DFT (r2SCAN) gives Sn4OF6 [P212121] a m_e* of 2.00 m_e.